Calculated properties

adsorbate-free Mo(110), surface Mo atom (bonded to H and 10 Mo, and to C of the adsorbate; 0.1 Å above the adsorbate-free surface's top heavy atom) beside intact adsorbed AlHMe2, 0.89 nm⁻² coverage by r2SCAN+rVV10 (remark: partly dissociated, with a bond stretched by over 18%; at best metastable, as a reacted form is lower) => Mo–H bond length 2.05 Å, shortest Mo–Mo bond length 2.67 Å, upper end of the Mo–Mo bond-length range 3.17 Å, length of the Mo-C bond to the adsorbed species 2.54 Å